Calculated properties

formula; system; functional; remark; log10[r_uptake(bare Si)/r_uptake(Si3N4)] at 400 °C; log10[r_uptake(bare Si)/r_uptake(Si3N4)] at 500 °C; log10[r_uptake(bare Si)/r_uptake(Si3N4)] at 600 °C
bare Si(100), with buckled dimers (p(2×2)) versus amorphous Si3N4 with 4.3 NH2 and 4.3 NH per nm²; initial uptake of SiCl4 with no inhibitor, precursor at 10 Pa; transition-state theory on optB88-vdW//r²SCAN+rVV10 (no better than guessing on published processes); "r2SCAN+rVV10 missed its lab check on sticking probabilities; first steps on ideal surfaces, not a film's selectivity; one patch of a glass that a learned potential made; the slab has a lower form; this approach missed its lab check on selectivity; uptake on Si3N4 may be too low; uptake on bare Si may be too low"; -0.2; -0.2; -0.8